Simulation summary

We ran HSE06 on BaNi2Pb2O7 (I4/mmm) (lattice fixed to that of BaNi2Sn2O7) and found that its net magnetic moment is 0.33 μB per atom. When Zr3Pt6Fe2Co (C2/m) is calculated with PET-OMat-S (machine-learned potential), the volume is 15.6 Å³ per atom. We ran PET-OMAD-S (machine-learned potential) on GaAl2BN4 (I-42m) ((001)-plane biaxial strain: -3%) and found that its mean lattice thermal conductivity at 300 K is 88.69 W/(m K), its lattice thermal conductivity across the c axis at 300 K is 94.84 W/(m K), its lattice thermal conductivity along the c axis at 300 K is 76.38 W/(m K) and its mean lattice thermal conductivity at 300 K with a single isotope of each element is 93.52 W/(m K). We ran r²SCAN on LuNbS4 (C2/c) (remark: doubtful) and found that its mean electronic relative permittivity is 11.41 and its long-wavelength refractive index (mean over directions) is 3.378. When Cd4S2SeTe (P3m1) is calculated with PET-OMat-S+D3(BJ) (machine-learned potential), the shear modulus (Hill average) is 9.47 GPa, the Young's modulus (Hill average) is 26.72 GPa, the elastic constant C11 is 67.46 GPa, the elastic constant C12 is 42.38 GPa, the elastic constant C13 is 37.23 GPa and the elastic constant C33 is 78.25 GPa. When BaTlS6I (P-6m2) is calculated with HSE06, the formation energy is -0.48 eV per atom. When SrCoO6Br (P312) (+1% [0001] uniaxial strain, lateral dimensions fixed) is calculated with PBEsol (remark: without LO-TO splitting), the highest zone-center phonon frequency is 689 cm⁻¹. We ran HSE06 on Na2CaHfTe4 (P2/m) ((001)-plane biaxial strain: -1.6%) and found that its calculated smallest direct gap is 0.746 eV, its energy relative to the unstrained cell is 3.460 meV/atom and its mean in-plane stress, positive in tension is -1.154 GPa. We ran MS2 on CaAg2As2 (P-3m1) and found that its density of states within about 0.2 eV of the Fermi level is 0.528 states/eV per atom. When Ag2CaPbCl6 (R3) is calculated with PBEsol+D3(BJ) (remark: doubtful: it includes the strain energy of another functional's geometry), the formation energy is -1.27 eV per atom. When ScAgSe2 (C2/m) is calculated with PBEsol on HSE06 bands + SOC (remark: doubtful: a label or description may not fit the structure that was computed), the electron mobility at 300 K (mean over directions) is 40.16 cm²/(V s). When Ti3C2N (I4/mmm) is calculated with SevenNet-l3i5 (machine-learned potential), the elastic constant C44 is 156.7 GPa, the Poisson's ratio (Hill average) is 0.227, the longitudinal speed of sound in a polycrystal is 9.711 km/s, the transverse speed of sound in a polycrystal is 5.772 km/s and the elastic Debye temperature is 881.8 K.